Simulation summary

Ti6Nb3Pd (P21/m) by r2SCAN meta-GGA -> maximum integrated spin magnetization within an atomic sphere 0.74 μ_B
AgAuCaPd (I-4m2) by r2SCAN meta-GGA -> imaginary part of the interband dielectric function at 0.5 eV 8.5, imaginary part of the interband dielectric function at 0.75 eV 17, imaginary part of the interband dielectric function at 1 eV 29, imaginary part of the interband dielectric function at 1.25 eV 33, imaginary part of the interband dielectric function at 1.5 eV 18, imaginary part of the interband dielectric function at 2 eV 10